Simulation summary

At the GGA-PBE level, the LaNiSi(100) surface (I4_1md, no. 109) (4.2 Å film) shows a surface energy of 1.24 J m⁻².